Simulation summary

zinc blende SiGe, Ta incorporated on the Si sublattice, an ordered alloy, charge 0, spin 1/2, about D2d symmetry, nucleus: Ta with 4 Ge at 2.53 Å, part of the defect and with the most spin / r2SCAN on HSE06 geometries / spin density integrated over the atom's Voronoi cell 0.757 electrons